PBEsol run on Ca3SbIBr2 (space group No. 123) finished: directional harmonic mean hole mass ⟨1/mh*⟩⁻¹ = 0.285 m_e, Voigt–Reuss–Hill shear modulus = 19.86 GPa, VRH Young's modulus = 49.36 GPa, C11 = 74.92 GPa, C12 = 8.37 GPa
PBEsol run on Na2CdSnSe2S2 (space group No. 5) finished: directional harmonic mean hole mass ⟨1/mh*⟩⁻¹ = 0.552 m_e, Voigt–Reuss–Hill shear modulus = 6.76 GPa, VRH Young's modulus = 18.52 GPa, highest Γ-point phonon frequency of the simulation cell = 333.9 cm⁻¹, excess enthalpy over a mechanical mixture of I-4 Na2CdSnS4 and I-4 Na2CdSnSe4 = 1.861 meV/atom, ν_VRH = 0.369
PBEsol run on SrHfV2O8 (space group No. 12) finished: directional harmonic mean hole mass ⟨1/mh*⟩⁻¹ = 2.179 m_e, Voigt–Reuss–Hill shear modulus = 31.14 GPa, VRH Young's modulus = 78.90 GPa, ν_VRH = 0.267, isotropic aggregate VP = 4.664 km/s
LDA run on Ca8N2Bi2TeSe (space group No. 38) finished: directional harmonic mean hole mass ⟨1/mh*⟩⁻¹ = 0.211 m_e